DFT results

Q: What does r²SCAN+rVV10 give for the band of the Si-O stretch of OH bonded to Si (mixed with the bend of OH bonded to Si; motion of the slab's own bonds; the lower in wavenumber of 2 such; 2 modes per cell) at the reacting site before the step B-O-H* + Hf(NMe2)4 → B-O-Hf(NMe2)3* + HNMe2 (earlier: BCl3 binds at O-H and loses Cl as HCl, then H2O replaces the grafted group's Cl with OH, releasing HCl (twice)) on SiO2(101) (α-cristobalite, 4.9 single silanols/nm²) (lateral cell size 1.6 nm²) (remark: not checked against measurements)?
A: The infrared intensity (per cell, field normal to the surface) is 160 km/mol.